DFT results

[rev-vdW-DF2 with spin-orbit coupling] 3-layer stack of InSe in AbbA CaaC AbbA stacking, site order bottom to top, uppercase = anion, symmetric double-gate doping, T_el = 300 K, fixed ions (remark: not checked against measurements): fraction of the added charge held by layer 1 from the bottom with the stack doped to 0.3×10¹³ holes per cm² = 0.27, fraction of the added charge held by layer 2 from the bottom with the stack doped to 0.3×10¹³ holes per cm² = 0.47, fraction of the added charge held by layer 3 from the bottom with the stack doped to 0.3×10¹³ holes per cm² = 0.27, carrier fraction in layer 1 (counted from the bottom) at 0.3×10¹³ cm⁻² electron doping = 0.33, carrier fraction in layer 2 (counted from the bottom) at 0.3×10¹³ cm⁻² electron doping = 0.34, carrier fraction in layer 3 (counted from the bottom) at 0.3×10¹³ cm⁻² electron doping = 0.33
[CCSD(T)//ωB97X-D3(BJ)] gas-phase electron-impact dissociative ionization CoCl2 + e⁻ → Cl⁺ + CoCl + 2e⁻ (remark: not checked against measurements; spin-contaminated): minimum energy thermochemically required for the reaction at 0 K = 17.33 eV
[r²SCAN + Boltzmann transport with a constant relaxation time] SrIrIn4 in Pmma, r2SCAN-optimized geometry with lattice parameters b < c < a (remark: this method missed its lab check on Hall coefficients for a constant mean free path): ordinary low-field Hall coefficient R_H for B ∥ a at 295 K (negative for electrons) = 9.97 ×10⁻¹⁰ m³/C, ordinary R_H at 295 K (H ∥ b, low-field limit, negative if electron-like) = 11.1 ×10⁻¹⁰ m³/C, ordinary Hall coefficient R_0 in the low-field limit (T = 295 K, H ∥ c, negative for electrons) = 6.54 ×10⁻¹⁰ m³/C, direction-averaged initial slope dρ_H/dB of the ordinary Hall resistivity at 295 K (negative if electron-like) = 9.20 ×10⁻¹⁰ m³/C
[RPBE//r²SCAN+rVV10] hydroxylated m-ZrO2(-111) (4.5 bridging OH nm⁻²), reaction O-H* + Hf(NEtMe)4 → O-Hf(NEtMe)3* + HNEtMe (first ligand exchange), surface supercell of 1.33 nm² (remark: r2SCAN+rVV10 missed its lab check on barriers; crowded by its periodic images): activation barrier relative to the adsorbed state = 0.60 eV, saddle-point energy relative to the separated reactants = 1.66 eV, E_a,rev (from adsorbed products) = 0.70 eV
[r²SCAN] Ag in Fm-3m, Ag-site Rh at the (111) ISF: Bader charge of Rh at the site nearest the fault plane = -0.24 e, distance between rhodium and its closest atom, for Rh on the site nearest the fault plane = 2.869 Å, net atomic charge of Rh from Bader analysis, far from the fault = -0.24 e, nearest-neighbor distance of Rh far from the fault = 2.864 Å, ΔV_rel at a site remote from the fault plane = -4.6 Å3
[B2GP-PLYP-D3(BJ)//ωB97X-D3(BJ)] the gas-phase dissociative electron attachment e⁻ + AsMe2(NHMe) → AsMe2 + NHMe⁻ (remark: not checked against measurements): minimum energy thermochemically required for the reaction at 0 K = 2.29 eV
[HSE06 on r²SCAN geometries] amorphous In-Zn-O with In:Zn = 2:1, Zn atom (bonded to 4 O; 3.68 Å from the defect) at an O vacancy (charge 0; the missing O was bonded to 3 In; nearest metals In at 1.6 Å, In at 2.0 Å, In at 2.3 Å, In at 3.6 Å and In at 3.6 Å) (remark: such values missed their lab check; a learned potential made the glass; it may ionize in a larger cell): ⁶⁷Zn NMR quadrupolar coupling parameter C_Q = 25.0 MHz
[HSE06 on r²SCAN geometries] amorphous In-Zn-O with In:Zn = 1:3, Zn atom (neighbours O at 1.89, 1.90 and 1.95 Å; H at 1.74 Å; nearest metal Zn at 2.70 Å; 1.74 Å from the defect) at interstitial H (charge 0; as H on metal; nearest metals Zn at 1.7 Å, Zn at 1.9 Å, In at 2.1 Å, In at 2.7 Å and Zn at 3.1 Å) (remark: a learned potential made the glass; the structure isn't a minimum in HSE06; the isotropic part lacks core polarization; this form is never the stable one in HSE06): zinc-67 isotropic hyperfine constant = -36.4 MHz, ⁶⁷Zn hyperfine principal value (smallest in magnitude) = -19.7 MHz, ⁶⁷Zn hyperfine principal value (intermediate in magnitude) = -41.1 MHz, largest-magnitude principal component of the zinc-67 hyperfine interaction = -48.4 MHz